HSE06 on r²SCAN geometries gives an O atom (bonded to 2 Ga and 1 Zn; 3.97 Å from the defect) at an O vacancy holding one H (charge +1; as H on metal; the missing O was bonded to 2 Ga and 1 Zn; nearest metals Ga at 1.7 Å, Zn at 2.2 Å, Ga at 2.9 Å, Ga at 3.0 Å and Zn at 3.3 Å) in a-InGaZnO (In:Ga:Zn = 1:2:1) (remark: such values missed their lab check; a learned potential made the glass; includes a lasting rearrangement of the glass) a C_Q (e²qQ/h) of ¹⁷O of -4.95 MHz.
rev-vdW-DF2 predicts that O2 adsorbed on Al/Cu-terminated θ-CuAl2(101) (remark: some starts fell apart, so it may be short-lived) has a shortest O-Al distance (adsorbate O, surface Al) of 1.78 Å, a shortest O-Cu distance (adsorbate O, surface Cu) of 2.04 Å and an intra-adsorbate O–O bond length of 1.53 Å.
r²SCAN+rVV10 gives the etch step (*N)2SiF2 + ClF3(g) → (*N)SiF3 + *N(ClF2) (ClF3 breaking the Si-N back bond; once the site has reacted with 1 HF) on amorphous Si3N4 surface with 4.3 F/nm² and 4.3 NH/nm² (central Si with r(Si–F) = 1.58, 1.58 Å and r(Si–N) = 1.72, 1.74 Å before reaction, scissile bond 1.72 Å, A_cell = 1.16 nm²) (remark: one patch of a glass that a learned potential made; one site of one small amorphous model; the surface is metastable, as it has a lower form) a ΔE_ZPE, adsorbed reactant to TS of -0.07 eV, a ΔE_ZPE of the transition state vs. separated reactants of -0.05 eV and a vibrational zero-point correction to ΔE_ads of the unreacted molecule of 0.01 eV.
rev-vdW-DF2//r²SCAN+rVV10 gives the removal of one surface atom as SiCl4(g) on amorphous Si2N2O with 1.7 NH2/nm², 3.4 OH/nm² and 3.4 NH/nm², after uptake of 6.8 HCl/nm² (1.18 nm² surface cell) (remark: not checked against measurements; a rebuilt layer, which a real surface needn't reach; an upper bound; one patch of a glass that a learned potential made; the starting surface has a lower form) a lowest-energy removal cost among the sites examined, any ligands taken off the surface of 4.76 eV.
r²SCAN+rVV10 gives SiMe3(NMe2) adsorbed on bare Au(111) (coverage 0.86 per nm², intact) (remark: the real surface's reconstruction is left out) a sum of the net atomic Bader charges over the adsorbate of 0.12 e and a change in surface work function due to the adsorbate of -0.98 eV.
HSE06 on r²SCAN geometries gives Na_i at the Si core of the Lomer edge dislocation in SiC [F-43m] (Burgers vector 1/2⟨110⟩, line along ⟨110⟩, glide plane (001), core structure: 5/7 ring, one defect per 12.3 Å of line) (remark: the same calculation in r2SCAN missed its lab check in Si; the crystal between the cell's cores is strongly sheared) a segregation energy to the dislocation with EF at VBM + 0.34 eV, sign chosen so that positive means attraction of 4.98 eV and a segregation energy to the dislocation with EF at VBM + 2.18 eV, sign chosen so that positive means attraction of 4.98 eV.
HSE06 on r²SCAN geometries predicts that an O atom (bonded to 3 Ga at 1.82 to 1.94 Å) in amorphous oxide of In and Ga in the atomic ratio 1:5 (pristine, quenched model 6) (remark: such values missed their lab check; a learned potential made the glass) has a C_Q (e²qQ/h) of ¹⁷O of 6.15 MHz.
HSE06 hybrid DFT predicts that a Sc-on-Zr substitution adjacent to a Cl-on-O substitution (ScZr–ClO) in baddeleyite (ZrO2) (charge +1, spin 1/2, on the O site with 3 Zr at a mean 2.09 Å, about C1 symmetry, nucleus: Sc with 6 O at 2.01 to 2.30 Å and 1 Cl at 2.41 Å, part of the defect, 2.3 Å from the atom with the most spin) (remark: not checked against measurements; this charge is never the stable one; the sign means little, as η is near 1) has a CQ(⁴⁵Sc) of 18.5 MHz and an EFG asymmetry parameter η of 0.94.